Simulation summary

When Mg_{i} diffusion in ordered zinc-blende Si0.5Ge0.5 (q=+2) is calculated with hybrid DFT (HSE06), the three-dimensional diffusion barrier is 0.94 eV.
We ran DFT (r2SCAN) on a LaY7O12(1 1 1) slab (I212121, #24) (3 O termination above 3 O and 3 O, from the bulk band edges) and found that its ionization potential is 5.81 eV.
We ran DFT (r2SCAN) on the (011) surface of WMoNiB2 (Imm2) (ending in half a plane of Ni over MoB) and found that its E_vac − EF is 4.56 eV.
We ran r2SCAN with HSE06 band edges on substitutional Mo on the As site (Mo_{As}) in orthorhombic As2O5 (site 4a at 0.12 0.65 0.9) and found that its ε(+/0) − Ev is 2.70 eV and its Ec − ε(+/0) is 1.07 eV.
We ran r2SCAN with HSE06 band edges on a Hf interstitial (Hf_{i}) in Cu2HfTe3 (C2/m, #12) (remark: further charges may be stable) and found that its ε(3+/+) − Ev is 0.39 eV and its Ec − ε(3+/+) is 0.16 eV.
When the Al-F pair (Al_{Hf}–F_{O}) in ordered Hf0.5Zr0.5O2 (Pc, #7) (an ordered alloy) is calculated with hybrid DFT (HSE06) (remark: shallow levels aren't counted), the max. stable charge state is 1 e and the lowest stable charge state q_min is -2 e.
When the (010) surface of forsterite (Mg2SiO4) (Pnma) (ending in half a plane of Mg over O) is calculated with DFT (r2SCAN), the calculated band gap at the surface is 3.94 eV.
When the (10-11) surface of CrNb4S8 (P63/mmc) (ending in half a plane of S over Cr, 2 S, 2 S and 4 Nb and, on the other side, ending in half a plane of S over 2 S and 4 Nb) is calculated with DFT (r2SCAN), the γ_avg is 1.01 J/m² and the average isotropic surface stress (positive = tensile) is 0.9 N/m.